Simulation summary

* a-Si:H (10% H, H12Si108 cell), reaction Si-H + H2S → Si-SH + H2 of one molecule with one Si-H bond, one 1.49 Å bond taken as representative, with the attacked Si bonded to 2 H and 2 Si and the leaving H bonded to 1 Si: transition-state theory on r²SCAN+rVV10 (remark: not checked against measurements; a learned potential made the glass; some cells of the glass have a lower form; no tunnelling or back reaction) lg r at 400 °C (reaction frequency r per bond in s⁻¹, gas uptake equilibrated at 1 bar) -7.0, lg r at 900 °C (reaction frequency r per bond in s⁻¹, gas uptake equilibrated at 1 bar) -1.6
* amorphous phase of La2Si2O7, reaction Si-O + HF → Si-F + H-O of one molecule with one Si-O bond, for one representative 1.66 Å Si–O bond, attacked Si coordinated by 4 O, leaving O by 2 Si, Si–O–Si angle 118°: transition-state theory on r²SCAN+rVV10 (remark: not checked against measurements; a learned potential made the glass; other bonds change too; may be several orders of magnitude too high; the search is unsure in glasses with a metal; the highest of 2 saddles; rough, as the saddle's unstable mode wasn't resolved; the attacked bond doesn't fully break; no tunnelling or back reaction) lg r at 25 °C (reaction frequency r per bond in s⁻¹, gas uptake equilibrated at 1 bar) -4.7